PBEsol+SOC run on BiNa₂KBr₆ (R3), neutral K interstitial, 30-atom cell (remark: doubtful: the moment doesn't fit the electron count, so bands are partly filled on this k-mesh) finished: net spin moment of the cell = 0.510 μB, largest spin moment on one atom = 0.211 μB, largest orbital moment on one atom, in size = 0.073 μB
optB88-vdW run on Sc2Pt9Zn (P4/mmm) finished: density of states within about 0.4 eV of the Fermi level = 0.674 states/eV per atom
PBEsol run on Sn₂FeY₆(10-10) (P-62m), 13.9 Å film finished: magnetic moment = 0.0 μB/atom
LDA run on MoCu (P4/mmm), (101) surface, 8.7 Å film finished: work function = 5.4 eV